Calculated properties

rhombohedral AlBiO₃ (space group R3c), +2% biaxial (101̄0) strain at constant perpendicular cell length by GGA-PBEsol -> electron effective mass 0.40 electron masses